Simulation summary

Calculations on an O atom (neighbours Zn at 1.97 Å (which has 4 O), Zn at 2.07 Å (5 O), In at 2.13 Å (6 O), In at 2.29 Å (6 O)) in amorphous In-Ga-Zn-O (In:Ga:Zn = 1:1:2) (no defects, quench #8, broadening = 1 eV, energy calibrated to expt. ZnO peak) with r²SCAN with half a core hole (remark: not checked against measurements; a learned potential made the glass) yield a peak cross-section of the O K-edge absorption (1st of 3 peaks) of 1.15 Mb, a peak cross-section of the O K-edge absorption (2nd of 3 peaks) of 0.95 Mb and a peak cross-section of the O K-edge absorption (3rd of 3 peaks) of 0.44 Mb.

Calculations on an O atom (bonded to 1 In and 2 Zn at 1.92 to 2.07 Å) in amorphous indium zinc oxide with an atomic In:Zn ratio of 1:2 (no defects, quench #3) with r²SCAN with semicore states (remark: such values missed their lab check; a learned potential made the glass) yield a quadrupole coupling C_Q of ¹⁷O of 4.43 MHz.